Calculated properties

compound  symmetry  method  remark  E_f [eV per atom]  experiment
SbGaO2S  P4mm  vdW-DF2  -  -1.29  -
orthorhombic InGa3As2Sb2  Amm2, #38  r2SCAN  -  -0.29  -
orthorhombic TiSi (titanium monosilicide)  Cmcm, #63  PET-MAD-S 1.6 (machine-learned potential)  -  -0.80  TiSi (orthorhombic, Pnma): formation enthalpy -39.2 kcal/mol
Ta3W2  I4/mmm  HSE06  doubtful: it includes the strain energy of another functional's geometry  -0.08  -
cubic BaY3Pd  Pm-3m, #221  HSE06  doubtful: it includes the strain energy of another functional's geometry  -0.28  -
Mg2Zn3S4Te  R3m  LDA  -  -0.93  -
CuAu2PdIn  P3m1  PBEsol  -  -0.04  -
Ag2GaScS4  I-4  r2SCAN  -  -0.96  -
In2MnZnF6  Fm-3m  r2SCAN+rVV10  -  -2.36  -
rhombohedral ordered Mg0.5Zn0.5Se  R3m, #160  r2SCAN+rVV10  doubtful: it includes the strain energy of another functional's geometry  -1.12  -
trigonal TiSn3SSe7  P3m1, #156  r2SCAN+D3(BJ)  -  -0.65  -
hexagonal VCoSi  P-62m, #189  r2SCAN  -  -0.51  -
CaNiGeSi2  I4mm  PBEsol  -  -0.54  -
rhombohedral Ir2CuAl4  R-3m, #166  r2SCAN+rVV10+SOC  -  -0.73  -
tetragonal Ta3CuZn2  P4/mmm, #123  HSE06  -  0.07  -
tetragonal NaGaO2 (sodium gallate)  I-42d, #122  LDA  -  -2.05  -
trigonal ordered Ta0.5Nb0.5N  P31m, #157  SevenNet-0 (machine-learned potential)  -  -0.94  -
monoclinic AgGaP2Se4S2  C2, #5  r2SCAN+D3(BJ)  -  -0.34  -
rhombohedral Ti2AlC  R-3m, #166  SOGGA11  -  -0.81  -
TaNO  C2/m  HSE06  -  -2.00  -
tetragonal Be4CdS5  I-4m2, #119  PBEsol  -  -0.97  -
orthorhombic ordered Ge0.5Si2.5C  Pmm2, #25  SCAN+rVV10  -  0.21  -
tetragonal Ca4Cd4Si3Ge  I4mm, #107  BEEF-vdW  doubtful: it includes the strain energy of another functional's geometry  -0.31  -
tetragonal CaIn2GaAl  I-4m2, #119  HSE06  -  -0.20  -